Calculated properties

HSE06 hybrid DFT gives a Hf$_{\mathrm{Ti}}$ center (site 2 of 4) in AlCu$_{3}$Ti$_{4}$ (P4mm) (substitution level 1/16) an average DOS within approximately ±0.4 eV of the Fermi level of 0.345 states/eV per atom. MACE-MPA-0 (machine-learned potential) gives Pd$_{2}$AgScIn$_{2}$ (I4mm) a bulk modulus of 83 GPa. PET-OMAD-S (machine-learned potential) gives W$_{4}$TaTi (Cmmm) a lowest Γ-point phonon frequency excluding acoustic modes (imaginary reported as negative) of 135.8 cm^-1. SCAN+rVV10 gives a Te$_{\mathrm{P}}$ center in In$_{4}$NP$_{2}$As (Pmm2) (substitution level 1/8) an average DOS within approximately ±0.4 eV of the Fermi level of 0.105 states/eV per atom. SevenNet-l3i5 (machine-learned potential) predicts that Al$_{6}$In$_{3}$BC$_{2}$ (C2/m) has a Debye temperature Θ$_{D}$ from the average sound velocity of 288.3 K. SCAN0 predicts that Cd4ZnSe2S2Te (C2) has a calculated E$_{gap}$ of 2.13 eV. r2SCAN meta-GGA gives Zn$_{6}$AgTi (P4/mmm) an average DOS within approximately ±0.4 eV of the Fermi level of 0.343 states/eV per atom. PET-MAD-S 1.6 (machine-learned potential) predicts that a neutral Pd interstitial in Pd2AgSn (P4/mmm) (32-atom cell, from the pure elements) has a formation enthalpy of 2.41 eV.